Mg2In2O5 in P63/mmc
functional: PBEsol+D3
mean electron effective mass: 0.24 m_e

W$_{4}$Nb$_{2}$TaMo in C2/m
functional: PET-OMat-S (machine-learned potential)
formation energy: -0.07 eV/atom

Sr8RuIrO12 in R-3
functional: MS0
net magnetic moment: 0.14 μB/atom

Ga$_{2}$LaSi$_{2}$ in P$\bar{3}$m1, same cell size and shape as LaAl$_{2}$Si$_{2}$
functional: BEEF-vdW
density of states within about 0.2 eV of the Fermi level: 0.480 states/eV per atom

C$_{6}$H$_{10}$S$_{2}$ in P2$_{1}$/c, ε$_{biax}$ = -0.75% in the (001) plane
functional: HISS
computed band gap: 5.27 eV

NiRhCo$_{4}$ in P$\bar{6}$m2
functional: r²SCAN+rVV10
net magnetic moment: 1.43 μB/atom

Mn$_{4}$V$_{2}$GeSi in I4mm
functional: PBEsol
formation energy: -0.39 eV/atom

CrCs$_{3}$O$_{8}$ in I$\bar{4}$2m
functional: PET-OMat-S (machine-learned potential)
volume: 19.3 Å³/atom

BiPtSe in Pmn2$_{1}$, [001]–[100] shear strain: +2.25%
functional: PBEsol
density of states within about 0.2 eV of the Fermi level: 0.533 states/eV per atom
energy relative to the unstrained cell: 0.891 meV/atom
shear stress: 0.539 GPa

PdNiBe$_{2}$O$_{6}$ in R3
functional: RPA@r²SCAN
formation energy: -1.34 eV/atom

As in Pm-3m
functional: r2SCAN
density: 6.241 g/cm³
mean distance to the nearest neighbour: 2.711 Å
lattice constant a: 2.711 Å
mean distance from the As site to its 6 nearest neighbours: 2.711 Å
expt.: As (trigonal, R-3m): density = 5.7 g/cm³ (298 K)

Pb2LaTaO6 in C2/m
functional: r2SCAN
mean electron effective mass: 0.38 m_e

InSbS3 in P3m1
functional: MACE-MPA-0+D3(BJ) (machine-learned potential)
formation energy: -0.51 eV/atom

C4Cl4S3 in P-1
functional: HSE06+D3(BJ)
computed band gap: 3.04 eV

CdSrCs$_{2}$Sb$_{2}$ in P$\bar{4}$m2
functional: HSE06
formation energy: -0.71 eV/atom

Tl$_{2}$Te$_{5}$ in C2/m
functional: PBEsol
density of states within about 0.2 eV of the Fermi level: 0.362 states/eV per atom